Simulation summary

Formula  Symmetry  Functional  Threshold energy for strong absorption (10 per micrometer) [eV]  R(589 nm) [%]  Refractive index n (λ = 589 nm)  Extinction coefficient at 589 nm  Refractive index n (λ = 193 nm)  Extinction coefficient at 193 nm  experiment
Sb2O3  R-3c  PBE0  4.543  15.65  2.309  0.000  2.616  1.308  Sb2O3 (valentinite): refractive index 2.35 (at 589 nm, anisotropic crystal)